DFT results

orthorhombic LiP5 (#33); DFT-HSE06; calculated E_g^dir 2.072 eV
CsRbB2C14 (Cm), neutral B vacancy, 36-atom cell, from the pure elements; PW91 (remark: doubtful: it includes the strain energy of another functional's geometry); defect formation energy 6.82 eV
scandium aluminate perovskite (#62), Y dopant on a Sc site (Y(Sc)), substitution level 1/8; DFT-PBE (remark: doubtful: it includes the strain energy of another functional's geometry); substitutional energy 0.04 eV
monoclinic Ta2NbAl9(100) surface (#12), slab thickness = 20.4 Å; DFT (LDA); specific surface energy 1.91 J/m^2
hafnium diselenide, 2D form; DFT-HSE06; calculated E_g 1.33 eV
tetragonal copper(I) chloride (#138), 2D form, 2-layer stack; DFT (LDA); conduction band minimum below the vacuum level 3.84 eV
trigonal Hf2ZrSe6 (#162), 2D form, 1L; DFT (LDA); valence band maximum below the vacuum level 5.69 eV
AlGaAs2 (P-4m2), (100) surface, 18.3 Å film; HSE06@PBE; conduction band minimum below the vacuum level 3.88 eV
Cs2ClBr (R-3m), (10-10) surface, 4.4 Å film; DFT-PBEsol (remark: doubtful: it includes the strain energy of another functional's geometry); specific surface energy 0.18 J/m^2
monoclinic Mo6C5 (#12); DFT-PBEsol; minimum nearest-neighbour distance 2.001 angstrom
orthorhombic TiCoSi(001) surface (#62), slab thickness = 10.2 Å; DFT-r2SCAN (remark: doubtful: it includes the strain energy of another functional's geometry); specific surface energy 2.93 J/m^2
tetragonal Al2SbBi (#115), neutral Bi vacancy (V(Bi)), 32-atom supercell; PBE+D3(BJ); calculated HOMO-LUMO gap 0.000 eV
hexagonal boron nitride (#187), Ge dopant on a B site (Ge(B)) (site 1 of 2), substitution level 1/18; mBJ; net spin magnetization integrated over the cell 1 μB; maximum spin magnetic moment on a single atom 0.416 μB
tetragonal Ba2SO (#123); DFT-PBEsol; atomic volume 27.0 Å³/atom
Ga2Al2GeO8 (C2/m), N substituting for O (next to 1 Ga and 2 Ge), 1 in 16; r²SCAN+rVV10; calculated largest spacing between adjacent energy levels near the Fermi level 2.056 eV; calculated HOMO-LUMO gap 2.056 eV
orthorhombic SnTiO4 (#47); rigid-ion Morse (force field); bulk modulus B_0 220 GPa